First-principles data

Cu2O (Pn-3m), C on O's site
functional: the study of a defect (r²SCAN, against HSE06's band edges)
defect's formation energy in mid-gap, under the growth that favours it: 4.39 eV

Sr6GeO8 (Fm-3m)
functional: r2SCAN
magnetic moment: 0.00 μB per atom